First-principles data

A substitutional phosphorus impurity at the oxygen site (next to 2 In and 1 Sc) in K₂ScInO₄ in #10 (1 in 16) was studied in rMS-RPBEl, where its cell spin magnetic moment equals 0.998 μ_B and its maximum site-projected spin moment equals 0.320 μ_B.
Within DFT (PBEsol), a substitutional gallium impurity at the tin site in Cd₂SnSiO₆ in #146 (1 in 4) is found to have a cell spin magnetic moment of 1 μ_B and a maximum site-projected spin moment of 0.091 μ_B.
A substitutional vanadium impurity at the tungsten site in Al₂WO₆ in #136 (1 in 4) was studied in LAK (remark: doubtful), where its cell spin magnetic moment equals 0.380 μ_B and its maximum site-projected spin moment equals 0.089 μ_B.
A neutral tin monovacancy in Na₂MnSnSe₄ in #82 (32-atom cell) was studied in r2SCAN+rVV10, where its cell spin magnetic moment equals 0.000 μ_B and its maximum site-projected spin moment equals 3.863 μ_B.
Neutral interstitial manganese in MnWO₄ in #63 (36-atom cell) was studied in r2SCAN+rVV10 (remark: not the ground state), where its cell spin magnetic moment equals 33 μ_B and its maximum site-projected spin moment equals 4.337 μ_B.
Neutral hydrogen at an interstitial site in KCdSbCl₆ in #149 (27-atom cell) was studied in SOGGA11, where its cell spin magnetic moment equals 1 μ_B and its maximum site-projected spin moment equals 0.314 μ_B.
A neutral hydrogen monovacancy in K₂CdAsH in #11 (30-atom cell) was studied in DFT (PBEsol) (remark: doubtful: it relaxed to a cell whose proportions differ from the given one's by over 8%), where its cell spin magnetic moment equals 1 μ_B and its maximum site-projected spin moment equals 0.074 μ_B.
A substitutional arsenic impurity at the tungsten site (5-fold site) in alpha-La₂W₂O₉ (1 in 4) was studied in GAM, where its cell spin magnetic moment equals 1 μ_B and its maximum site-projected spin moment equals 0.481 μ_B.
Neutral interstitial thallium in CsNaTlBi in #160 (32-atom cell) was studied in MS0 (remark: doubtful), where its cell spin magnetic moment equals 0.340 μ_B and its maximum site-projected spin moment equals 0.025 μ_B.
Within DFT (r2SCAN), neutral interstitial cesium in Cs₂SeCl₆ in #225 (36-atom cell) (remark: doubtful) is found to have a cell spin magnetic moment of 1 μ_B and a maximum site-projected spin moment of 0.424 μ_B.
A substitutional bismuth impurity at the tellurium site in WMoS₃Te in #160 (1 in 4) was studied in r2SCAN+D3(BJ) (remark: doubtful: the moment doesn't fit the electron count, so bands are partly filled on this k-mesh), where its cell spin magnetic moment equals 0.625 μ_B and its maximum site-projected spin moment equals 0.100 μ_B.
Within vdW-DF-cx, a substitutional germanium impurity at the phosphorus site in BaFe₂P₂O₈ in #148 (1 in 8) is found to have a cell spin magnetic moment of 33 μ_B and a maximum site-projected spin moment of 3.630 μ_B.